{"compound": "hydroxylated monoclinic HfO2(-111) with 2.3 terminal and 2.3 bridging OH/nm²", "system": "reaction O-H* + Cu(hfac)(vtms) → O-Cu(vtms)* + Hhfac (first ligand exchange; vtms = vinyltrimethylsilane), 1.31 nm² cell", "method": "ωB97M-V//r²SCAN+rVV10", "remark": "r2SCAN+rVV10 missed its lab check on barriers; a higher saddle may lie on the way; a lower path may exist; other bonds change too", "forward reaction barrier from the adsorbed state [eV]": 1.98}